compound	symmetry	functional	remark	strong optical absorption onset E_onset at 10 μm⁻¹ [eV]	reflectance at 589 nm [%]	refractive index at 589 nm	k at 589 nm	refractive index at 193 nm	k at 193 nm
ordered Si0.5Sn0.5	P3m1	HSE06	doubtful: the k-mesh, or the interpolation on it, may be too coarse	2.254	40.27	4.450	0.319	0.877	2.649